Task: estimate the DFT-r2SCAN result for rhombohedral BiO8Sr2Tl3 (R3m, no. 160).
Answer: basal-plane hole effective mass 2.9 mₑ and c-axis hole mass mh,c 0.64 mₑ

Q: What does r2SCAN+rVV10 give for tetragonal ordered K2Se0.8S0.2 (I4/m, no. 87)?
A: The basal-plane hole effective mass is 42 mₑ and the c-axis hole mass mh,c is 36 mₑ.

Q: What does r2SCAN+rVV10 give for C18H13NO4 (P-1)?
A: The [1−10] hole mass is 8.6 mₑ.

Q: What does DFT-r2SCAN give for orthorhombic CaN4ZnZr2 (Cmcm, no. 63)?
A: The c-axis hole mass mh,c is 0.67 mₑ, the m*h,a is 1.4 mₑ and the hole effective mass along the b axis is 3.4 mₑ.